Calculations on a N_{O} center in alpha-Ga2O3 (N relaxed into a vacancy–N_i-like complex with q = +5, phonon–electron scattering omitted, directional avg.) with PBEsol (partly with r2SCAN force constants) + T-matrix and Boltzmann transport (remark: the same calculation in r2SCAN missed its lab check on dopants that give free carriers; the defect's scattering is probably a little low) yield a threshold defect concentration (lowering the lattice thermal conductivity at 300 K by 10%) of 1.4e+19 cm⁻³ and a threshold defect concentration (lowering the lattice thermal conductivity at 300 K by 50%) of 2.3e+20 cm⁻³. Calculations on Cr on Al's site in α-Al2O3 (space group R-3c) (charge -1, 4 unpaired electrons, no free-carrier scattering, averaged over directions) with r2SCAN + T-matrix and Boltzmann transport (remark: this method missed its lab check on dopants that give free carriers; the defect's scattering is probably a little low; leaves out scattering by the defect's spin or reorientation) yield a threshold defect concentration (lowering the lattice thermal conductivity at 300 K by 10%) of 2.5e+19 cm⁻³ and a threshold defect concentration (lowering the lattice thermal conductivity at 300 K by 50%) of 3.6e+20 cm⁻³.